Q: What does PET-OMat-S (machine-learned potential) give for orthorhombic LaYCo$_{2}$ in Amm2?
A: The shear modulus (Hill average) is 14.68 GPa, the Young's modulus (Hill average) is 39.21 GPa, the Poisson's ratio (Hill average) is 0.335, the longitudinal speed of sound in a polycrystal is 2.982 km/s, the transverse speed of sound in a polycrystal is 1.484 km/s and the elastic Debye temperature is 178.2 K.

Q: What does MACE-MPA-0 (machine-learned potential) give for BaSn3O4 in P-62c?
A: The shear modulus (Hill average) is 18.64 GPa, the Young's modulus (Hill average) is 48.44 GPa, the elastic constant C11 is 51.60 GPa, the elastic constant C12 is 34.74 GPa, the elastic constant C13 is 21.97 GPa and the elastic constant C33 is 111.2 GPa.

Task: estimate the PET-OMat-S (machine-learned potential) result for BaPdIn in C2/m.
Answer: shear modulus (Hill average) 12.91 GPa, Young's modulus (Hill average) 33.55 GPa, Poisson's ratio (Hill average) 0.299, longitudinal speed of sound in a polycrystal 2.634 km/s, transverse speed of sound in a polycrystal 1.409 km/s and elastic Debye temperature 149.9 K

Q: What does EAM (force field) give for monoclinic Ag$_{3}$Al$_{7}$ in C2/m?
A: The shear modulus (Hill average) is 28.93 GPa, the Young's modulus (Hill average) is 79.19 GPa, the Poisson's ratio (Hill average) is 0.369, the longitudinal speed of sound in a polycrystal is 5.218 km/s, the transverse speed of sound in a polycrystal is 2.379 km/s and the elastic Debye temperature is 312.6 K.

Task: estimate the DFT-r2SCAN result for monoclinic Ca$_{2}$LaInSeS$_{3}$ in Pm.
Answer: shear modulus (Hill average) 24.59 GPa, Young's modulus (Hill average) 63.35 GPa, energy of mixing from Ca2LaInSe4 and Ca2LaInS4 in the P2/m structure 0.839 meV/atom, Poisson's ratio (Hill average) 0.288, longitudinal speed of sound in a polycrystal 4.537 km/s and transverse speed of sound in a polycrystal 2.476 km/s

Q: What does EAM (force field) give for orthorhombic Ti$_{4}$Pd$_{3}$Pt in Fmm2?
A: The shear modulus (Hill average) is 34.88 GPa, the Young's modulus (Hill average) is 96.85 GPa, the highest zone-centre vibration of the computed cell is 277.5 cm⁻¹, the energy of mixing from TiPt and TiPd in the Pmma structure is 11.74 meV/atom, the Poisson's ratio (Hill average) is 0.388 and the longitudinal speed of sound in a polycrystal is 4.639 km/s.

Task: estimate the MACE-MPA-0 (machine-learned potential) result for monoclinic ordered In$_{0.5}$Ga$_{0.5}$LuO$_{3}$ in C2/m.
Answer: shear modulus (Hill average) 69.73 GPa, Young's modulus (Hill average) 183.8 GPa, highest zone-centre vibration of the computed cell 614.7 cm⁻¹, energy of mixing from GaLuO3 and InLuO3 in the Cmcm structure 9.971 meV/atom, Poisson's ratio (Hill average) 0.318 and longitudinal speed of sound in a polycrystal 5.346 km/s

Q: What does DFT-PBEsol give for ZnIn2Se4 in P-42m?
A: The shear modulus (Hill average) is 20.36 GPa, the Young's modulus (Hill average) is 51.95 GPa, the elastic constant C11 is 54.76 GPa, the elastic constant C12 is 30.36 GPa, the elastic constant C13 is 30.80 GPa and the elastic constant C33 is 54.15 GPa.

Q: What does EAM (force field) give for PtAgCu2 in R-3m?
A: The shear modulus (Hill average) is 42.15 GPa, the Young's modulus (Hill average) is 114.7 GPa, the elastic constant C11 is 220.6 GPa, the elastic constant C12 is 116.0 GPa, the elastic constant C13 is 87.33 GPa and the elastic constant C33 is 217.6 GPa.

Task: estimate the PET-OMat-S (machine-learned potential) result for monoclinic Ge$_{4}$C in C2/m.
Answer: shear modulus (Hill average) 54.77 GPa, Young's modulus (Hill average) 134.1 GPa, Poisson's ratio (Hill average) 0.224, Vickers hardness (empirical estimate) 8.270 GPa, longitudinal speed of sound in a polycrystal 5.330 km/s and transverse speed of sound in a polycrystal 3.178 km/s

Task: estimate the SevenNet-0 (machine-learned potential) result for orthorhombic HfZr$_{5}$Sn$_{2}$Ge in Amm2.
Answer: shear modulus (Hill average) 19.77 GPa, Young's modulus (Hill average) 55.75 GPa, highest zone-centre vibration of the computed cell 227.2 cm⁻¹, energy of mixing from Hf6Sn2Ge and Zr6Sn2Ge in the P-62m structure -6.312 meV/atom, Poisson's ratio (Hill average) 0.410 and longitudinal speed of sound in a polycrystal 4.066 km/s

Q: What does MACE-MPA-0 (machine-learned potential) give for triclinic ordered Ba$_{0.5}$Sr$_{1.5}$InGaO$_{5}$ in P1?
A: The shear modulus (Hill average) is 45.88 GPa, the Young's modulus (Hill average) is 118.4 GPa, the highest zone-centre vibration of the computed cell is 652.7 cm⁻¹, the energy of mixing from Ba2InGaO5 and Sr2InGaO5 in the Ima2 structure is 2.000 meV/atom, the Poisson's ratio (Hill average) is 0.290 and the longitudinal speed of sound in a polycrystal is 5.295 km/s.

Task: estimate the MACE-MPA-0 (machine-learned potential) result for Li2Cu2TiS4 in I-42m.
Answer: shear modulus (Hill average) 20.90 GPa, Young's modulus (Hill average) 53.16 GPa, elastic constant C11 80.51 GPa, elastic constant C12 24.23 GPa, elastic constant C13 22.61 GPa and elastic constant C33 55.13 GPa

Task: estimate the PET-OMat-S (machine-learned potential) result for Fe2Ir3 in R-3m.
Answer: shear modulus (Hill average) 138.7 GPa, Young's modulus (Hill average) 318.2 GPa, elastic constant C11 372.7 GPa, elastic constant C12 50.81 GPa, elastic constant C13 35.97 GPa and elastic constant C33 362.1 GPa

Task: estimate the DFT-PBEsol result for rhombohedral ordered Cd$_{0.25}$Zn$_{0.75}$O in R$\bar{3}$m.
Answer: shear modulus (Hill average) 59.95 GPa, Young's modulus (Hill average) 161.4 GPa, elastic constant C11 254.8 GPa and elastic constant C12 138.4 GPa

Q: What does PET-OMAD-S (machine-learned potential) give for tetragonal Ti$_{5}$In$_{2}$Sb in I4/mmm?
A: The shear modulus (Hill average) is 44.92 GPa, the Young's modulus (Hill average) is 117.9 GPa, the elastic constant C11 is 134.2 GPa, the elastic constant C12 is 107.6 GPa, the elastic constant C13 is 79.78 GPa and the elastic constant C33 is 141.0 GPa.

Q: What does PET-OMat-S (machine-learned potential) give for Ti2ZrNi4Si4 in Immm?
A: The shear modulus (Hill average) is 96.63 GPa, the Young's modulus (Hill average) is 242.7 GPa, the highest zone-centre vibration of the computed cell is 438.2 cm⁻¹, the Poisson's ratio (Hill average) is 0.256, the longitudinal speed of sound in a polycrystal is 6.994 km/s and the transverse speed of sound in a polycrystal is 4.005 km/s.

Task: estimate the PET-OMAD-S (machine-learned potential) result for tetragonal LiMgRh$_{8}$Zn$_{2}$Ga$_{4}$ in I4/mmm.
Answer: shear modulus (Hill average) 85.18 GPa, Young's modulus (Hill average) 219.6 GPa, highest zone-centre vibration of the computed cell 432.2 cm⁻¹, energy of mixing from MgRh4ZnGa2 and LiRh4ZnGa2 in the P4/mmm structure -1.601 meV/atom, Poisson's ratio (Hill average) 0.289 and longitudinal speed of sound in a polycrystal 5.375 km/s

Q: What does HSE06+D3 give for monoclinic Ta$_{2}$NbSe$_{6}$H$_{3}$ in Cm?
A: The shear modulus (Hill average) is 30.99 GPa, the Young's modulus (Hill average) is 76.25 GPa, the energy of mixing from TaSe2H and NbSe2H in the R3m structure is -0.968 meV/atom and the Poisson's ratio (Hill average) is 0.230.

Q: What does PET-OMAD-S (machine-learned potential) give for RbKMg2BiSb in Imm2?
A: The shear modulus (Hill average) is 12.50 GPa, the Young's modulus (Hill average) is 31.04 GPa, the highest zone-centre vibration of the computed cell is 247.8 cm⁻¹, the energy of mixing from RbKMg2Bi2 and RbKMg2Sb2 in the P4mm structure is 1.716 meV/atom, the Poisson's ratio (Hill average) is 0.241 and the longitudinal speed of sound in a polycrystal is 2.950 km/s.

Task: estimate the MACE-MPA-0 (machine-learned potential) result for orthorhombic CrIr$_{3}$Ru$_{2}$ in Amm2.
Answer: shear modulus (Hill average) 200.0 GPa, Young's modulus (Hill average) 506.5 GPa, highest zone-centre vibration of the computed cell 269.2 cm⁻¹, energy of mixing from CrRu5 and CrIr5 in the Amm2 structure -69.21 meV/atom, Poisson's ratio (Hill average) 0.266 and longitudinal speed of sound in a polycrystal 6.151 km/s

Q: What does MACE-MPA-0 (machine-learned potential) give for tetragonal Ta$_{2}$Ni$_{3}$ in P4/nmm?
A: The shear modulus (Hill average) is 76.03 GPa, the Young's modulus (Hill average) is 199.7 GPa, the elastic constant C11 is 225.8 GPa, the elastic constant C12 is 159.4 GPa, the elastic constant C13 is 129.0 GPa and the elastic constant C33 is 325.8 GPa.

Task: estimate the MACE-MPA-0 (machine-learned potential) result for rhombohedral La$_{8}$Ir$_{3}$ in R$\bar{3}$.
Answer: shear modulus (Hill average) 9.42 GPa, Young's modulus (Hill average) 25.36 GPa, elastic constant C11 32.93 GPa, elastic constant C12 19.35 GPa, elastic constant C13 22.70 GPa and elastic constant C33 68.62 GPa

Task: estimate the MACE-MPA-0 (machine-learned potential) result for monoclinic MgCd$_{3}$Zn$_{2}$Te$_{2}$Se$_{4}$ in Cm.
Answer: shear modulus (Hill average) 16.00 GPa, Young's modulus (Hill average) 42.55 GPa, highest zone-centre vibration of the computed cell 248.1 cm⁻¹, energy of mixing from MgCd3Zn2Se6 and MgCd3Zn2Te6 in the Cm structure 14.08 meV/atom, Poisson's ratio (Hill average) 0.330 and longitudinal speed of sound in a polycrystal 3.559 km/s